DFT results

CHCHCCH(a) → CHCCHC(a) + H(a) on the Cu(111) facet | rev-vdW-DF2 (remark: not checked against measurements) | reaction energy for separately adsorbed reactants and products 1.03 eV
CCHCHCHC* → CHCHC* + CHC* on Ru(0001) | RPBE//rev-vdW-DF2 (remark: not checked against measurements) | reaction energy for separately adsorbed reactants and products 0.67 eV
bond-breaking step that turns adsorbed SiH3N(CH3)2 into adsorbed SiH2N(CH3)2 plus hydrogen adatom on Co/Si-terminated CoSi(100) | r²SCAN+rVV10//rev-vdW-DF2 (remark: not checked against measurements; the slab's lower magnetic state isn't used) | reaction energy for separately adsorbed reactants and products -0.38 eV
MoNI2* → MoNI* + I* on the Mo/N-terminated β-Mo2N(001) surface | RPBE//rev-vdW-DF2 (remark: this method puts whole depositions too far uphill) | reaction energy for separately adsorbed reactants and products -0.76 eV
CCHCHCC* → CHCHC* + C2* on Al/Sc-terminated Al3Sc(111) | r²SCAN+rVV10//rev-vdW-DF2 (remark: not checked against measurements; the surface itself rearranges) | reaction energy for separately adsorbed reactants and products -0.17 eV
reaction Hf(CH3NCH2)(N(CH3)2)* → Hf(N(CH3)2)* + CH3NCH2* on Si-terminated HfSi(210) (axes b < c < a) | r²SCAN+rVV10//rev-vdW-DF2 (remark: this method puts whole depositions too far uphill) | reaction energy for separately adsorbed reactants and products 1.40 eV
NH2/NH-terminated β-Si3N4(0001) (6.0 NH2/nm², 6.0 NH/nm²), etch step (*N)2TiF2 + H2O(g) → (*N)TiF2(OH) + *NH (H2O breaking the Ti-N back bond; once the site has reacted with 1 HF; Ti in place of the reacting Si atom; the site also has a dative bond to *NH2), 1.50 nm² supercell | HSE06-D3(BJ)//r²SCAN+rVV10 (remark: not checked against measurements; other bonds change too) | ΔE_rxn (separated reactants → product, best site found) -1.07 eV
Cl-covered Si(001)-2×1, strained by −1.5% in its plane, reaction C (second layer) + Si (top layer) → C (top layer) + Si (second layer) (direct exchange between the top two layers; the two bonded atoms swap places directly, with no adatom or vacancy to help), surface cell area 2.29 nm² | HSE06-D3(BJ)//r²SCAN+rVV10 (remark: not checked against measurements) | reaction energy 1.40 eV
CaMgSi2O6 (amorphous), reaction Mg-O + H2O → Mg-OH + H-O of one molecule with one Mg-O bond, at one 1.97 Å bond picked as typical, with the attacked Mg bonded to 6 O, and the leaving O to 1 Si, 1 Mg and 1 Ca at angles of 101° and 129° to the bond | r²SCAN on r²SCAN+rVV10 geometries (remark: the same calculation in r2SCAN+rVV10 missed its lab check on reaction energies; a learned potential made the glass; other bonds change too; the search is unsure in glasses with a metal; the attacked bond doesn't fully break) | net reaction energy E_rxn (reference: molecule in vacuum and empty glass matrix, negative values favorable) 0.40 eV
amorphous Al2O3 with 7.2 OH per nm², reaction O-H* + MoCp2H2 → O-MoH2(C5H5)* + CpH (MoCp2H2 = bis(cyclopentadienyl)dihydridomolybdenum) at a full inhibitor layer of acetic acid (bound by AcOH + OH* → C2H3O2* + H2O; 5.4 per nm²), less one molecule per cell,, 1.11 nm² cell | r²SCAN+rVV10 (remark: not checked against measurements; one patch of a glass that a learned potential made; the reference layer relaxed to a lower form; the separated products may be too high; the slab has a lower form) | reaction energy from the separated reactants to the separated products 1.54 eV
c-[CCCH2CH2CH(O)CHCH2CH2]* + O* → c-[CCCH2CH2CCH(O)CH2CH2]* + OH* on Ir(211) | r²SCAN+rVV10//rev-vdW-DF2 (remark: not checked against measurements) | reaction energy for separately adsorbed reactants and products 0.16 eV
Cu native-oxide surrogate, Cu2O(100) with 5.6 bridging OH per square nanometer, reaction Si(nPr)(OMe)3 → Si(nPr)(OMe)2* + OMe* (Si(nPr)(OMe)3 = trimethoxy(propyl)silane), 1.43 nm² surface unit cell | rev-vdW-DF2//r²SCAN+rVV10 (remark: not checked against measurements; a product has no bond to the surface, and might desorb) | reaction energy before product desorption, relative to the separated reactants, with the surface annealed -1.02 eV
amorphous SiO2, reaction Si-O + HF → Si-F + H-O of one molecule with one Si-O bond, at one 1.63 Å bond picked as typical, with the attacked Si bonded to 4 O, and the leaving O to 2 Si at an angle of 128° to the bond | PBE0-D3(BJ) on r²SCAN+rVV10 geometries (remark: the same calculation in r2SCAN+rVV10 missed its lab check on reaction energies; a learned potential made the glass) | net reaction energy E_rxn (reference: molecule in vacuum and empty glass matrix, negative values favorable) 0.39 eV
SiH4(a) → SiH3(a) + H(a) on the Mo(111) facet | optB88-vdW//rev-vdW-DF2 (remark: not checked against measurements) | reaction energy for separately adsorbed reactants and products -1.62 eV
Rh(CH2CHCH2)3* + O* -> Rh(CH2CHCH2)2(CH2CHCH)* + OH* on Rh (111) | RPBE//rev-vdW-DF2 (remark: this method puts whole depositions too far uphill) | reaction energy for separately adsorbed reactants and products -0.84 eV
SiH3F* ⟶ SiH2F* + H* at the Si-terminated (011) facet of RhSi (MnP structure type, lattice constants b < a < c) | RPBE//rev-vdW-DF2 (remark: not checked against measurements) | reaction energy for separately adsorbed reactants and products -0.77 eV
SiF2I* dissociation to SiF2* + I* on Si-terminated IrSi(011) (cell axes ordered b < a < c) | r²SCAN+rVV10//rev-vdW-DF2 (remark: not checked against measurements) | reaction energy for separately adsorbed reactants and products -0.64 eV
reaction (Cp)* → cyclo[CCHCHCHCH]* + H* on Ni-terminated δ-Ni2Si(100) (axes b < a < c) | optB88-vdW//rev-vdW-DF2 (remark: not checked against measurements) | reaction energy for separately adsorbed reactants and products 0.74 eV
otherwise H-covered Si(001)-(2×1) with SB steps (nonrebonded), reaction Br* + H* → HBr(g) (recombinative desorption) at two neighbouring atoms of a step's edge (Ge-Br and Ge-H), surface cell area 4.73 nm² | r²SCAN+rVV10 (remark: not checked against measurements; a state with two lone dangling bonds may have a lower, spin-polarized form; its electronic state is in doubt) | ΔE_rxn (separated products) 2.54 eV | desorption energy E_des (gaseous product) 0.15 eV
wurtzite-type CoO(0001) surface with a bridging OH coverage of 5.7 nm⁻² (model of the native oxide of Co), reaction OH* + BuPO3H2 → O2P(OH)Bu* + H2O (BuPO3H2 = butylphosphonic acid), 1.40 nm² surface unit cell | optB88-vdW//r²SCAN+rVV10 (remark: not checked against measurements; this method nearly closes the oxide's gap) | energy of the adsorbed products relative to the separated reactants -2.48 eV | reaction energy from the separated reactants to the separated products -1.29 eV | desorption energy E_des of the gas-phase product 1.19 eV
reaction cyclo[CH(SiH)CHCHCHCH]* → cyclo[CH(Si)CHCHCHCH]* + H* on Ni/Si-terminated NiSi(010) (axes b < a < c) | rev-vdW-DF2 (remark: not checked against measurements) | reaction energy for separately adsorbed reactants and products 0.36 eV
reaction W((CH3)3CN)2(N(CH3)2)2* → W((CH3)3CN)2(N(CH3)2)* + N(CH3)2* on Si-terminated tetragonal WSi2(112) | r²SCAN+rVV10//rev-vdW-DF2 (remark: this method puts whole depositions too far uphill) | reaction energy for separately adsorbed reactants and products -1.58 eV
AlH(CH3)2* + TaI5* → AlH(CH3)2I* + TaI4* on Al3Ta(110) (Al termination) | rev-vdW-DF2 (remark: this method puts whole depositions too far uphill) | reaction energy for separately adsorbed reactants and products -0.98 eV
the reaction Ti(NH)F3* → TiF3* + NH* on N/Ti-terminated TiN(100) | rev-vdW-DF2 (remark: this method puts whole depositions too far uphill) | reaction energy for separately adsorbed reactants and products 2.07 eV